DFT results

HSE06+D3 predicts that phenacite-type zinc germanate has a theoretical electronic band gap of 4.13 eV. Measurements on Zn2GeO4 (R-3) find a band gap of 4.9 eV (300 K).

G0W0@r²SCAN gives β-NaFeO2-type lithium indium sulfide (at the r²SCAN equilibrium geometry) a theoretical electronic band gap of 3.94 eV. Experiment gives LiInS2 (Pna21) a band gap of 3.59 eV (298 K).